First-principles data

Ti3AuN (Pm-3m, #221) / DFT (r2SCAN) / volumetric mass density: 8.44 g/cm^3 / energy above the lowest-energy combination of other phases: -71 meV atom⁻¹ / E_coh: 5.59 eV atom⁻¹ / Fermi-level density of states: 0.84 per eV per atom
TcIr3(10-10) surface (P6_3/mmc, #194) / DFT (r2SCAN) / specific surface energy: 2.91 J m⁻²
BiSbSe3 (Pnma, #62) / hybrid DFT (HSE06) / average in-plane hole effective mass (HSE06): 1.11 mₑ
Cs2BeO2 (P21/c) / r2SCAN+rVV10 / net spin moment: 0.00 μB/atom
Sc6CoRu5 (Immm, #71) / DFT (r2SCAN) / calculated energy band gap: 0.00 eV
In2Ta3S6 (P-62m) / DFT (r2SCAN) / volume: 21.1 A^3/atom
Li2HgSiO4 (Pmn2_1, #31) / hybrid DFT (HSE06) / calculated smallest direct gap: 3.65 eV / calculated band-gap energy (incl. SOC): 3.08 eV / volumetric mass density: 5.67 g/cm^3 / energy above the lowest-energy combination of other phases: 10 meV atom⁻¹
Tb2V2O7 (Fd-3m), (110) surface / DFT (r2SCAN) / specific surface energy: 1.14 J m⁻²
NpPd7 (Fm-3m), (311) surface / DFT-PBEsol / specific surface energy: 1.79 J m⁻²
SiS (Cmc21) / r2SCAN+D4 / r2SCAN-BTE κ_l ∥ a at room temperature: 16.13 W/(m·K) / κ_lat,b (300 K, BTE, r2SCAN): 0.88 W/(m·K) / phonon thermal conductivity along the c axis at room temperature from r2SCAN Boltzmann transport calculations: 14.31 W/(m·K) / four-phonon scattering rate of heat-carrying phonons normalized to their total rate at room temperature (Boltzmann equation, r2SCAN functional): 23.7 % / Λ_50 at room temperature (phonon BTE, r2SCAN): 17.3 nm / average lattice thermal conductivity κ_L at room temperature without isotope scattering (Boltzmann transport equation, r2SCAN): 10.56 W/(m·K)
MoGe2 (Pnma), (100) surface / r2SCAN+rVV10 / WF: 4.92 eV
Zr2Se2S (C2/m) / DFT (r2SCAN) / average interband ε_2 from 800 to 2500 nm: 15.1 / average C_abs/V of a small sphere in water (λ = 700–1350 nm): 13.6 μm² per μm³ / average C_abs/V of a small sphere in water (λ = 400–700 nm): 20.7 μm² per μm³
TbAgTe2 (P-421m) / r2SCANh / ε(0): 17.2
RbCu5Se3 (Pmma, #51) / hybrid DFT (HSE06) / calculated smallest direct gap: 0.91 eV
La4Cu3MoO12 (P21/m) / r2SCAN+U / compression modulus: 116 GPa
orthorhombic LaBO3(011) surface / r2SCAN+rVV10 / specific surface energy: 1.14 J m⁻²
ScGe2(061) surface (Cmcm, #63) / DFT (r2SCAN) (remark: perhaps lowered by a distortion) / specific surface energy: 1.18 J m⁻²
Zr3C2N (P-3m1, #164) / DFT-PBEsol / smallest principal value of the phonon-limited resistivity tensor at room temperature: 10.24 μΩ cm / ρ_max/ρ_min over crystal directions: 1.55 / phonon-limited electrical resistivity at 77 K from the Ziman formula: 0.64 μΩ cm / temperature coefficient of the phonon-limited resistivity at room temperature: 0.501 % per K / Drude scattering time τ at room temperature: 15.8 fs / plasma frequency (PBEsol): 5.16 eV
Cs2S2 (Immm, #71) / DFT (r2SCAN) / net spin moment: 0.00 μB/atom
Ag2SnTe2S (Cmc21), (100) surface / r2SCAN+rVV10 / specific surface energy: 0.22 J m⁻²
ordered ZnSn0.5Si0.5Sb2 (I-4, #82), temperature: 300, mass of: Zn, mass: 227.0 / Boltzmann equation in r2SCAN, with Zn's mass set to 227 / κ_l,avg (300 K, BTE, r2SCAN, mass of one element modified): 6.29 W/(m·K) / lattice thermal conductivity along the most conductive direction at room temperature (BTE, r2SCAN, atomic mass of one element changed): 6.38 W/(m·K) / minimum over directions of the lattice thermal conductivity κ_l at room temperature from r2SCAN Boltzmann transport with mass substitution on one element: 6.11 W/(m·K) / κ_L,max/κ_L,min at room temperature (r²SCAN, BTE, mass of one element modified): 1.04 / direction-averaged κ_L at room temperature without isotope scattering (r2SCAN phonon BTE, modified atomic mass for one element): 6.46 W/(m·K) / mean relative phonon linewidth at room temperature (BTE, r2SCAN, one element's mass changed): 1.10 %
Mg14ZnBi (P-6m2, #187) / DFT (r2SCAN) / shear modulus μ: 18 GPa / elastic modulus (E): 48 GPa
TiWB(151) surface (Cmcm, #63) / DFT (r2SCAN) / WF: 3.84 eV
Bi2Sn2Te5 (P-3m1, #164) / DFT (r2SCAN) / shear modulus μ: 16 GPa / elastic modulus (E): 40 GPa